Calculated properties

DFT-PBEsol predicts that tetragonal (P42/nmc) HfO$_2$ co-doped with 3.12 at.% Ba and 6.25 at.% Ta (cation basis) (stress-free, one quasi-random Hf29Ta2BaO64 cell) (remark: the same calculation in r2SCAN+rVV10 missed its lab check; the tetragonal cell is distorted, and is tetragonal only on average) has a relative energy (polar Pca2_1 phase = 0) of 42.5 meV per formula unit. HSE06 on r²SCAN+rVV10 geometries predicts that Sc,V co-doped antipolar orthorhombic Pbca ZrO$_2$ with 3.12% Sc and 3.12% V on the cation sites (stress-free, one quasi-random Zr30ScVO64 cell) (remark: not checked against measurements) has a relative energy (polar Pca2_1 phase = 0) of 8.0 meV per formula unit. DFT-r2SCAN gives antipolar orthorhombic (Pbca) ZrO2 with N on 1.56% of the anion sites and Cl on 1.56% of the anion sites (stress-free, Zr32O62NCl cell) (remark: not checked against measurements) a relative energy (polar Pca2_1 phase = 0) of -10.6 meV per formula unit. DFT-PBEsol gives Y,W co-doped antipolar orthorhombic Pbca Hf$_{0.5}$Zr$_{0.5}$O$_2$ with 6.25% Y and 3.12% W on the cation sites (stress-free, one quasi-random Zr15Hf14Y2WO64 cell) (remark: not checked against measurements) a relative energy (polar Pca2_1 phase = 0) of -13.5 meV per formula unit.